When the (0001) face of Ho6WO12 in R-3, No. 148 is calculated with r2SCAN meta-GGA (remark: 4f levels left out), the E_vac − E_VBM is 6.17 eV. When the (001) face of monoclinic AlNbO4 is calculated with r2SCAN meta-GGA, the E_vac − E_VBM is 7.15 eV. When the (001) face of AlTeBr in Pbca, No. 61 is calculated with r2SCAN+rVV10, the E_vac − E_VBM is 6.81 eV. When the (11-20) face of KVCl6 in R-3, No. 148 is calculated with r2SCAN+rVV10, the E_vac − E_VBM is 7.56 eV. We ran r2SCAN+rVV10 on the (10-14) surface of MgGeTe2 in R-3m and found that its E_vac − E_VBM is 4.62 eV. When the (0001) surface of SiS2F12 in R-3 is calculated with r2SCAN+rVV10, the E_vac − E_VBM is 7.95 eV. We ran r2SCAN+rVV10 on the (001) face of V5SbO15 in P4/n, No. 85 and found that its E_vac − E_VBM is 8.41 eV. When the (110) face of NiB4O7 in Cmcm, No. 63 is calculated with r2SCAN+U, the E_vac − E_VBM is 7.40 eV.